Compound  Symmetry  System  Method  Remark  Cleavage energy [J m⁻²]
MnS6F2  C2/m  sheet, 1 layer  r²SCAN+rVV10  not the ground state  0.41
PtSe2Br2  C2/m  free-standing 2D crystal, 1 layer thick  r²SCAN+D3(BJ)  -  0.31
AgCoCl3  Cmc2_1  free-standing 2D crystal, 2-layer slab  PET-OMat-S+D3(BJ) (machine-learned potential)  not the ground state  0.24
V2CdBr6  C2/m  free-standing 2D crystal, 1 layer thick  LDA  not the ground state  0.16
Sb2S2Te  R-3m  free-standing 2D crystal, 1 layer thick  r²SCAN+D3(BJ)  -  0.32
ordered HfS1.6Se0.4  C2/m  free-standing 2D crystal, 1 layer thick  PET-MAD-S 1.6+D3(BJ) (machine-learned potential)  -  0.33
InSeF  C2/m  free-standing 2D crystal, 2-layer slab  rev-vdW-DF2  -  0.23
ScSe2  P-1  free-standing 2D crystal, 1 layer thick  PET-OMAD-S+D3(BJ) (machine-learned potential)  -  0.78
ordered Hf0.5Zr0.5S1.5Se0.5  C2/m  free-standing 2D crystal, 2-layer slab  MACE-MPA-0+D3(BJ) (machine-learned potential)  -  0.44
Ga6Te4SeS  Cm  free-standing 2D crystal, 2-layer slab  r²SCAN+D3(BJ)  -  0.27
SiP  R-3m  sheet, 2 layers  vdW-DF2  -  0.35
TaWReS6  Cm  free-standing 2D crystal, 2-layer slab  rVV10  -  0.48